compound & case & functional & remark & mean d(M–O_2c) at the surface [Å] & average net atomic charge (Bader) of surface oxygen with 2 cation neighbors [e] & mean d(M–O_3c) at the surface [Å] & average net atomic charge (Bader) of surface oxygen with 3 cation neighbors [e] & ⟨dM–OH⟩ for surface μ_2-OH [Å] & ⟨q_Bader⟩ of μ_2-OH at the surface [e] \\
\hline
unsupported 6-cation-layer ZrO2 (100) slab cleaved from the cubic Fm-3m phase & H2O adsorbed on both faces, 1 per 26 Å² on each & r2SCAN+rVV10 & not checked against measurements; the film left that phase as it relaxed, and what it became depends on the search & 2.01 & -1.27 & 2.14 & -1.35 & 2.17 & -0.68 \\